RuSi (space group Pm-3m), vacancy-assisted Ca migration, substitutional on the Ru site, paired with V_Ru
functional: optB86b-vdW on r2SCAN geometries
remark: the same calculation in r2SCAN missed its lab check; may not be converged with the cell's size; an upper bound
Ea for diffusion at constant cv: 2.95 eV